DFT results

vdW-DF-C09 gives MgZn2O3 (P3m1) a formation energy from the elements of -2.0 eV atom⁻¹. DFT (PBEsol) gives tetragonal As1 Bi1 O4 (I-4, No. 82) a formation energy from the elements of -1.2 eV atom⁻¹. Experiment gives As1 Bi1 O4 (phase not stated) a formation enthalpy of -795.21 kJ/mol (298.15 K).